| Crystal | Space group | System | Functional | Remark | Result |
|---|---|---|---|---|---|
| amorphous In-Ga-Zn oxide (In:Ga:Zn = 2:3:1) | - | Zn atom (bonded to 4 O; 3.92 Å from the defect) at an O vacancy (charge 0; the missing O was bonded to 2 In, 1 Ga and 1 Zn; nearest metals Zn at 1.4 Å, In at 1.8 Å, In at 2.3 Å, Ga at 2.7 Å and Ga at 3.8 Å) | HSE06 on r2SCAN geometries | such values missed their lab check; a learned potential made the glass | QCC C_Q for Zn-67 15.5 MHz |
| Sc_Co in CoAl(110) (Al/Co-terminated, site depth 0.2 Å) | - | Sc shifts off the site during geometry optimization | BEEF-vdW on rescaled rev-vdW-DF2 geometries | the same calculation in rev-vdW-DF2 missed its lab check on pure metals | Sc_Co defect formation energy (μ_Sc from solid Sc, μ_Co from ferromagnetic bulk Co) -0.10 eV; segregation energy relative to the equivalent site 4.1 Å below the surface (negative if this site is favored) -2.20 eV |
| zircon (ZrSiO<sub>4</sub>) | - | Cd substituting for Zr | DD-RSH-CAM | this charge state isn't settled | nearest-neighbour Cd–O distance, charge state -2 2.25 Å; displacement of Cd from the lattice site in charge state -2 0.00 Å |
| gaseous IrMe(CO)4 | - | name: tetracarbonyl(methyl)iridium | G0W0@ωB97X-D3(BJ)//ωB97X-D3(BJ) | not checked against measurements | BE of occupied level 13 (levels counted from the highest, degeneracies grouped) 35.1 eV |
| aluminum arsenide | - | Cr substituting for Al, overall spin moment 2 μB when the defect charge is +1, 3 μB when it is 0 | hybrid DFT (HSE06) | may be a broken-symmetry spin state | (0/+) CTL above the VBM 0.34 eV; (0/+) CTL below the CBM 1.74 eV |
| amorphous multicomponent oxide with In, Ga and Zn cations in a mole ratio of 5:1:3 | - | Zn atom (bonded to 4 O; 3.37 Å from the defect) at an O vacancy with one H 2.5 Å away (charge -1; as H on metal; the missing O was bonded to 3 In and 1 Zn; the metals nearest to the vacant site are In at 1.6 Å, In at 1.8 Å, Zn at 2.7 Å, In at 2.7 Å and In at 3.3 Å) | LAK on r2SCAN geometries | such values missed their lab check; a learned potential made the glass; metals trap two of the electrons, and in HSE06 such forms are almost never as stable as charge +1 | QCC C_Q for Zn-67 -6.6 MHz |
| pristine Ni(100) surface | - | etch step ClF3(g) → Cl (on 4 Ni) + 3 F (each on 2 Ni) (ClF3 breaking its Cl-F bond), 0.96 nm^2 surface supercell | r2SCAN+rVV10 | not checked against measurements; no saddle was found | forward activation energy, relative to the initial state (IS) 0.00 eV |
| zinc oxide | - | pair made of Li substituting for Zn and Li substituting for Zn, charge -1, spin 1/2, about C1 symmetry, nucleus: O with 4 Zn at 1.95 to 1.99 Å, 3.06 Å from the atom with the most spin | r2SCAN on HSE06 geometries | in a test radical the isotropic part was over 25% off the all-electron value | isotropic hyperfine parameter a for ¹⁷O -3.98 MHz; ¹⁷O anisotropic HFCC A<sub>aniso</sub> (A∥ = A<sub>iso</sub> + 2A_aniso) -6.56 MHz |
| argutite (germanium dioxide) | - | pair made of N substituting for O and N substituting for O, charge +1, spin 1/2, about C1 symmetry, nucleus: O with 3 Ge at 1.85 to 1.93 Å, 2.43 Å from the atom with the most spin | r2SCAN on HSE06 geometries | this charge is never the stable one | quadrupolar coupling constant χ of oxygen-17 7.40 MHz; net unpaired spin inside the atomic Voronoi polyhedron 0.026 electrons |
| hydrolysis of the Si–F bond of Si(OH)<sub>3</sub>-F in water | - | 1 extra explicit H2O, pure water, associative mechanism | r2SCAN-D4/SMD//B3LYP-D4 | this method missed its lab check | largest free energy barrier at 25 °C measured from the reactants or any preceding minimum 86.7 kJ mol⁻¹; common logarithm of the transition-state theory (TST) rate per bond per second in pure water at 25 °C -2.4 |
| α-cristobalite SiO<sub>2</sub>(101) slab bearing 4.9 single silanols (≡Si-OH) per square nanometer of surface | - | band of the O-H stretch of weakly hydrogen-bonded OH bonded to Si (one mode per cell) at the reacting site before the step O-SiMe3* + SiH2(NEt2)2 → O-SiH2(NEt2)* + SiMe3(NEt2) (earlier: SiMe3(NMe2) binds at O-H and loses NMe2 as HNMe2), supercell cross-section 1.6 nm² | DFT-PBEsol | not checked against measurements | absolute IR intensity A per cell (E-field perpendicular to the surface) 16 km/mol |
| pristine Al(111) | - | band of the symmetric Si-C stretch of CH3 bonded to Si (one mode per cell) at the reacting site after the step SiMe3(NMe2) → SiMe3* + NMe2*, supercell cross-section 1.1 nm² | r2SCAN+rVV10 | not checked against measurements; the product may have lower forms | absolute IR intensity A per cell (E-field perpendicular to the surface) 8.9 km/mol |
| attack of H<sub>3</sub>PO<sub>4</sub>(aq) that breaks the Si–N bond of Si(NH<sub>2</sub>)<sub>2</sub>(OH)-NHSiH<sub>3</sub> (a cluster representing silicon nitride) | - | 3 added explicit waters, c(etchant) = 1 mol/L, along the associative path | DLPNO-CCSD(T)/CBS//B3LYP-D4 plus ωB97M-V/SMD solvation | this method missed its lab check; the change with temperature is unreliable; probably overstates the barrier, as another protonated group would leave first; ωB97M-V's Si-N barriers are far below those from measured etch rates | log10 of the per-bond transition state theory rate in s⁻¹ at 80 °C in 1 M etchant 2.9; log10 of the per-bond transition state theory rate in s⁻¹ at 160 °C in 1 M etchant 4.6 |
| single W adatom at an A step (with a square microfacet) of Cu(111) | - | - | r2SCAN+rVV10 | the adatom is metastable, as it's lower once it enters or rearranges the surface | energy at the lower step edge relative to the terrace -1.110 eV |
| polar orthorhombic hafnium oxide | No. 29 | La substituting for Hf, overall spin moment 1 μB when the defect charge is 0, 0 μB when it is -1 | HISS | the same atoms are lower as another defect; such values missed their lab check | Franck–Condon relaxation energy in charge state 0 after a vertical transition from charge state -1 1.29 eV; S (q = 0, from the q = -1 geometry) 36; effective phonon energy ħΩ in charge state 0, along the 0/-1 configuration coordinate 31 meV; Franck–Condon relaxation energy in charge state -1 after a vertical transition from charge state 0 1.71 eV; S (q = -1, from the q = 0 geometry) 48; effective phonon energy ħΩ in charge state -1, along the 0/-1 configuration coordinate 32 meV |
| a W vacancy near the interface of amorphous HfO2 on monolayer WS2 | - | 3.1 Å into the monolayer WS2 from interface 2, at a site bonded to 6 S | r2SCAN+rVV10 | one site in one model; one charge is only metastable; the carrier is trapped on other atoms nearby; not converged with the cell's size; the same calculation in HSE06 missed its lab check | defect level (-3/-4) above the valence band edge of monolayer WS<sub>2</sub> 2.05 eV |
| titanium disilicide | No. 63 | Ru diffusion by exchange with a vacancy, substituting for Ti, with an Ti vacancy partner, cell setting a < c < b | optB86b-vdW on r2SCAN geometries | the same calculation in r2SCAN missed its lab check; an upper bound | diffusion activation energy at constant vacancy concentration 4.07 eV |
| AlCTa<sub>2</sub> | No. 194 | Ge diffusion by exchange with a vacancy, occupying the Al lattice site, associated with a missing Al atom | PBEsol on r2SCAN geometries | not checked against measurements | impurity–vacancy binding energy (positive if attractive) 0.22 eV |
| Al(C<sub>2</sub>H<sub>5</sub>)<sub>3</sub> adsorbed on the Al-terminated NiAl(100) surface | - | - | detailed balance with unit sticking on r2SCAN+rVV10//rev-vdW-DF2 | the same calculation in rev-vdW-DF2 missed its lab check on binding energies; some starts fell apart, so it may be short-lived | log10(k<sub>des</sub>/s⁻¹) at 200 °C 0.8; log10(k<sub>des</sub>/s⁻¹) at 300 °C 3.9; log10(k<sub>des</sub>/s⁻¹) at 400 °C 6.0 |
| zinc-blende GaAs | F-43m | Ta on Ga's site, charge +1, spin 1/2, about D2d symmetry, nucleus: As with 4 Ga at 2.44 to 2.46 Å, 6.2 Å from the atom with the most spin, mean of 8 alike | r2SCAN on HSE06 geometries | the isotropic part lacks core polarization; in a test radical the isotropic part was over 25% off the all-electron value | isotropic part of the ⁷⁵As hyperfine interaction 7.31 MHz; b(⁷⁵As) (anisotropic hf term, A∥ = a + 2b) 0.88 MHz |
| 4H-silicon carbide | - | pair made of Mg substituting for Si and Ti substituting for Si, 4H polytype, charge 0, spin 1, on the quasi-cubic site of Si and the quasi-cubic site of Si, about C1 symmetry, nucleus: C with 3 Si at 1.83 to 1.85 Å and 1 Mg at 2.12 Å, 3.43 Å from the atom with the most spin | r2SCAN on HSE06 geometries | the ground state is unsure | net unpaired spin inside the atomic Voronoi polyhedron 0.236 electrons |
| ferroelectric o-phase (Pca21) Hf<sub>0.5</sub>Zr<sub>0.5</sub>O<sub>2</sub> (111) layer between two grounded Ru (0001) contacts | - | 6 cation planes, ordered alloy, hcp Ru strained to fit the film, single-domain abrupt model, P vs cubic fluorite, top-interface electrode layer of Al instead of Ru, P↑ toward the top | r2SCAN+rVV10 | not checked against measurements | polarisation perpendicular to the film for its central atomic structure at E = 0, relative to Fm-3m fluorite 28.7 μC cm⁻²; displacement field D in the middle of the film 27.6 μC cm⁻²; strain normal to the interface at the film's mid-thickness, taking bulk with the same in-plane lattice as zero 0.1 %; bulk ⟨Δz⟩ (mean out-of-plane polar cation–anion offset) 0.17 Å |
| beta-silicon nitride | No. 176 | pair made of P substituting for Si and Ti substituting for Si, charge 0, spin 1/2, about C1 symmetry, nucleus: Ti with 4 N at 1.91 to 1.98 Å, part of the defect and with the most spin | hybrid DFT (HSE06) | - | net unpaired spin inside the atomic Voronoi polyhedron 0.828 electrons; integrated s spin density inside the atomic PAW sphere 0.007 electrons; p-projected spin magnetization within the atom's PAW sphere 0.009 electrons; d-projected spin magnetization within the atom's PAW sphere 0.780 electrons |
| amorphous In-Ga-Zn oxide (In:Ga:Zn = 3:1:1) | - | In atom (with a share of the trapped electrons; neighbours O at 2.14, 2.16, 2.24 and 2.30 Å; nearest metal In at 2.91 Å; 1.85 Å from the defect) at an O vacancy with one H 3.4 Å away (charge -1; as H on metal; the missing O was bonded to 2 In, 1 Ga and 1 Zn; the metals nearest to the vacant site are In at 1.9 Å, In at 1.9 Å, In at 2.5 Å, Zn at 2.5 Å and Ga at 3.3 Å) | LAK ΔSCF on r2SCAN geometries | not checked against measurements; a learned potential made the glass; metals trap two of the electrons, and in HSE06 such forms are almost never as stable as charge +1; without the cell's charged background, about 0.2 eV higher per unit of positive charge | XPS chemical shift ΔE<sub>b</sub> of the In 3d level relative to its mean in the defect-free film -0.29 eV |